First-principles data

formula; symmetry; system; theory; minimum H-Ta distance [angstrom]; distance from H to the nearest ideal Ta lattice site [angstrom]
Ta₄N₃; I4/mmm; H in an interstitial position (Hᵢ), ground-state configuration, H adjacent to 6 Ta; r2SCAN; 2.05; 1.98